DFT results

- rhombohedral Br3 Gd1 I3 Li3 (R3, #146): r2SCAN+U ΔSCF, scaled to measurement estimated position of the lowest-energy 4f–5d absorption of trivalent cerium 3.28 eV